First-principles data

With TASK, we obtain for interstitial H near the interface of pseudomorphic Si0.5Ge0.5 on Si(001) (0.0 Å into the Si from interface 1, bonded to 1 Ge + 1 Si at charge +1, bonded to 1 Si at charge -1) (remark: one site in one model; a metastable level in HSE06; the same calculation in HSE06 missed its lab check) a thermodynamic charge transition level ε(+1/0) referenced to the Si0.5Ge0.5 valence band maximum of 0.31 eV.
Calculations on an O vacancy near the interface of SiO2 on Si0.5Ge0.5(001) strained to Si (0.7 Å into the amorphous SiO2 from interface 2, at a site bonded to 2 Si) with HSE06 (remark: one site in one model; one charge is only metastable; this method missed its lab check) yield a thermodynamic charge transition level ε(+2/+1) referenced to the Si0.5Ge0.5 valence band maximum of -0.44 eV, a (+2/+1) charge transition level below the CBM of Si0.5Ge0.5 of 1.18 eV, a (+2/+1) charge transition level above the a-SiO2 VBM of 4.18 eV, an EC − Et (+2/+1, a-SiO2) of 3.29 eV, a thermodynamic charge transition level ε(+2/0) referenced to the Si0.5Ge0.5 valence band maximum of -1.23 eV and a (+2/0) charge transition level below the CBM of Si0.5Ge0.5 of 1.97 eV.